Computed values

| Formula | Case | Theory | Remark | Result |
|---|---|---|---|---|
| Si dangling bond backed by two O and one Si near the SiO2/Si(110) interface | 1.4 Å into the amorphous SiO2 from interface 1, total charge 0, reaction: Si• + H2 → Si-H + H | RPBE | one path at one site in one model; the released atom ends up bonded, not free; the same calculation in HSE06 missed its lab check | ΔE‡ (forward) 1.02 eV; activation energy of the reverse reaction 0.94 eV; ΔE = E_final − E_initial 0.08 eV |
| threefold-coordinated C atom with one dangling bond and three Si neighbours, near the interface between SiO2 and the polar (0001) and (000-1) faces of 4H-SiC (model no. 4) | 0.8 Å into the 4H-SiC from interface 2, the C face, (000-1), of 4H-SiC against SiO2, total charge 0, reaction: C• + H2 → C-H + H | LC-ωPBE | one path at one site in one model; the reactants have a lower arrangement; the same calculation in HSE06 missed its lab check | ΔE‡ (forward) 0.22 eV |
| an N dangling bond (backed by three Ga) near the interface of Si3N4 on the polar faces of GaN | 1.0 Å into the GaN from interface 2, the N face, (000-1), of GaN against Si3N4, total charge +1, reaction: N-H + H on an anion → bare N + H2 | DFT-r2SCAN | one path at one site in one model; the bonds that change differ from those named; a doubtful saddle; no saddle lies above both ends; more than one step, with one saddle converged; the path dips below its start; a lower spin state wasn't relaxed; not checked against measurements | ΔE‡ (forward) 4.08 eV |
| regular Si-O bond near the interface of SiO2 on GaN(1-100) | 1.3 Å into the amorphous SiO2 from interface 1, total charge 0, reaction: Si-O + H2 → Si-H + H-O | DFT-HSE06 | one path at one site in one model; not checked against measurements | ΔE‡ (forward) 2.86 eV; activation energy of the reverse reaction 1.41 eV; ΔE = E_final − E_initial 1.45 eV |
| normal Si-O bond near the interface of a-SiO2 on a-InGaZnO4 | 0.1 Å into the amorphous InGaZnO4 from interface 2, total charge 0, reaction: Si-O + H2O → Si-OH + H-O | HISS | one path at one site in one model; not checked against measurements | ΔE‡ (forward) 1.61 eV |
| regular Si-O bond near the interface of SiO2 on Si0.75Ge0.25(001) strained to Si | 0.8 Å into the amorphous SiO2 from interface 1, total charge 0, reaction: Si-O + H2 → Si-H + H-O | HISS | one path at one site in one model; not checked against measurements | ΔE‡ (forward) 3.15 eV; activation energy of the reverse reaction 0.79 eV; ΔE = E_final − E_initial 2.35 eV |
| V_O near the interfaces of a HfO2/SiO2 bilayer on Si(001) | 0.4 Å into the amorphous SiO2 from interface 3, the second interface of SiO2 with HfO2, total charge +1, reaction: H in the O vacancy → the vacancy + H on a nearby anion | DFT-HSE06 | one path at one site in one model; not checked against measurements | ΔE‡ (forward) 2.01 eV; activation energy of the reverse reaction 0.97 eV; ΔE = E_final − E_initial 1.04 eV |
| Ge dangling bond with mixed back-bonding (two O, one Ge) near GeO2-covered Ge(001), model 2 | 1.1 Å into the amorphous GeO2 from interface 1, total charge 0, reaction: Ge• + HF → Ge-F + H | RPBE | one path at one site in one model; a route with other bond changes is lower; an end point may not be fully relaxed; more than one step, with one saddle converged; the path dips below its start; not checked against measurements | ΔE‡ (forward) 1.76 eV |